First-principles data

Compound; Space group; System; Theory; Remark; Result
orthorhombic YAlGeO₅; Pbam, orthorhombic; +4.5% biaxial strain in the (010) plane; r²SCAN; doubtful; harmonic mean of the directional hole effective masses 3.509 mₑ
orthorhombic GaTaO₄; Cmmm, orthorhombic; -; r²SCAN; -; "harmonic mean of the directional hole effective masses 1.745 mₑ; GH 110.4 GPa; isotropic Young's modulus in the Voigt–Reuss–Hill (VRH) scheme 283.6 GPa; ν (Hill average) 0.284; longitudinal sound velocity vl (polycrystalline) 6.762 km/s"
orthorhombic BaSr₃SeTe₃; Amm2, orthorhombic; -2% biaxial strain in the (010) plane; r²SCAN; -; "harmonic mean of the directional hole effective masses 0.436 mₑ; strain energy Es 9.580 meV per atom; ⟨σ∥⟩ (tension positive) -2.115 GPa"
monoclinic MgZn₂Cl₆; C2/m, monoclinic; -; vdW-DF-cx; doubtful; harmonic mean of the directional hole effective masses 1.486 mₑ
cubic CO₂; Pa3̄, cubic; at 2 GPa; rVV10; doubtful: two programs disagree under rVV10; harmonic mean of the directional hole effective masses 3.748 mₑ
rhombohedral Sr₂LaTaO₆; R3̄, rhombohedral; on the lattice of Ca2LaTaO6; GGA-PBEsol; doubtful; harmonic mean of the directional hole effective masses 2.331 mₑ
In4Ga3P3As4; R3m; -; r²SCAN; -; harmonic mean of the directional hole effective masses 0.109 mₑ
M'-LuTaO4; P2/c; -2% biaxial strain in the (100) plane; mBJ; doubtful; harmonic mean of the directional hole effective masses 3.149 mₑ
monoclinic B₆P₅As; Cm, monoclinic; +3.38% shear strain between [001] and [010]; BEEF-vdW; -; harmonic mean of the directional hole effective masses 0.281 mₑ
LiCuAlGaSe4; Ama2; -; r²SCAN; -; harmonic mean of the directional hole effective masses 0.420 mₑ
orthorhombic LaTiNO₂; I2₁2₁2₁, orthorhombic; +2% biaxial strain in the (001) plane; GGA-PBEsol; doubtful; harmonic mean of the directional hole effective masses 0.993 mₑ
BiSeI; P21/m; -; mBEEF; -; harmonic mean of the directional hole effective masses 2.340 mₑ
orthorhombic HfO₂; Pbcn, orthorhombic; +1.5% uniaxial strain along [001]; MS-PBEl; -; "harmonic mean of the directional hole effective masses 3.137 mₑ; strain energy Es 1.820 meV per atom; axial stress under uniaxial loading (tensile positive) 3.394 GPa"
C2Cl4N3P; Cmcm; -; mTASK; -; harmonic mean of the directional hole effective masses 2.207 mₑ
tetragonal Cs₄RbAuO₂Se; P4/mmm, tetragonal; -; AM05; doubtful; harmonic mean of the directional hole effective masses 1.679 mₑ
rhombohedral Y₃AlO₆; R3, rhombohedral; -; WC; doubtful; harmonic mean of the directional hole effective masses 2.133 mₑ
HfGe2SiO8; Pmmn; -; TPSS; -; harmonic mean of the directional hole effective masses 1.515 mₑ
Sc2SbPO6; R3m; -; WC; -; harmonic mean of the directional hole effective masses 4.203 mₑ
rhombohedral MgTiBr₆; R3̄, rhombohedral; -; LDA; -; harmonic mean of the directional hole effective masses 0.557 mₑ
Cu2ZnTiS2Se2; Fmm2; -; r²SCAN; -; "harmonic mean of the directional hole effective masses 0.964 mₑ; GH 21.55 GPa; isotropic Young's modulus in the Voigt–Reuss–Hill (VRH) scheme 59.09 GPa; ν (Hill average) 0.371; longitudinal sound velocity vl (polycrystalline) 4.718 km/s"
C4H5ClN2O4; P21/c; at 6 GPa; HSE06+D3; doubtful; harmonic mean of the directional hole effective masses 4.067 mₑ
rhombohedral Hf₂Mo₂TiO₁₀; R3m, rhombohedral; -; r²SCAN; -; harmonic mean of the directional hole effective masses 1.692 mₑ
Ge₂Bi₂Se₅; -; 2D slab; LDA; -; harmonic mean of the directional hole effective masses 0.757 mₑ
Li2CdGeSe2Te2; Fmm2; -; OFR2; doubtful; harmonic mean of the directional hole effective masses 0.772 mₑ
monoclinic Fe₂P₂O₇; C2/m, monoclinic; +1% uniaxial strain along [010], other dimensions held; GGA-PBEsol; doubtful: the gap is so narrow that the bands may be inverted; harmonic mean of the directional hole effective masses 5.186 mₑ
tetragonal NaTl₂TaSe₄; I4̄2m, tetragonal; -; GAM; -; "harmonic mean of the directional hole effective masses 1.022 mₑ; GH 5.27 GPa; isotropic Young's modulus in the Voigt–Reuss–Hill (VRH) scheme 14.33 GPa; C11 31.61 GPa; C12 11.56 GPa"
SnTeS4; P2/m; +4.5% shear strain between [100] and [010]; HSE06+D3; doubtful; harmonic mean of the directional hole effective masses 0.655 mₑ
orthorhombic LuGaO₃; Imma, orthorhombic; -; GGA-PBEsol; doubtful; harmonic mean of the directional hole effective masses 1.337 mₑ
orthorhombic PF₃; Ama2, orthorhombic; at 4 GPa; r²SCAN+D3(BJ); doubtful; harmonic mean of the directional hole effective masses 5.458 mₑ
triclinic C₁₄H₁₂N₂O₄; P1̄, triclinic; +1.6% biaxial strain in the (001) plane; r²SCAN+rVV10; doubtful: the cell may not be fully relaxed; harmonic mean of the directional hole effective masses 3.759 mₑ
hexagonal LuAgO₂; P6₃/mmc, hexagonal; +2.25% shear strain between [0001] and [1-100]; r²SCAN; doubtful; harmonic mean of the directional hole effective masses 1.377 mₑ
triclinic C₆H₈O₄; P1̄, triclinic; -; LDA; -; harmonic mean of the directional hole effective masses 3.746 mₑ